{"compound": "silicon (100)-(2×1) with a single hydrogen on each dimer atom", "system": "etch step (*Si)SiCl3 + Cl(g) → *Si• + SiCl4(g) (Cl• breaking the last Si-Si back bond; once the site has reacted with 2 HCl), surface area of 1.18 nm² per cell", "method": "HSE06-D3(BJ)//r2SCAN+rVV10", "remark": "this method missed its lab check on barriers; a barrierless path may exist; its electronic state is in doubt; semilocal DFT tends to lower or remove radicals' barriers; the saddle covers only a later part of the step; without the halogen atom's spin-orbit coupling", "transition state energy with respect to the separated reactants [eV]": -0.84}
{"compound": "SrRu2Ge2", "space_group": "I4/mmm", "system": "after r2SCAN structural relaxation", "method": "LAK + Boltzmann transport with a constant mean free path", "remark": "the same calculation in r2SCAN missed its lab check; the mean Hall coefficient's sign depends on the scattering that is assumed", "295 K ordinary Hall coeff. (low field, B along a, − for electrons, + for holes) [×10⁻¹⁰ m³/C]": -8.93, "low-field ordinary RH (295 K, H ∥ c) [×10⁻¹⁰ m³/C]": 7.31, "low-field ordinary Hall constant at 295 K, averaged over field directions (positive if hole-like) [×10⁻¹⁰ m³/C]": -3.52}